{"formula": "IrAsTe", "sg": "P21/c", "xc": "HSE06 hybrid DFT", "theoretical largest E_g near the Fermi energy [eV]": 0.750, "theoretical ε(lowest unoccupied) − ε(highest occupied) [eV]": 0.750}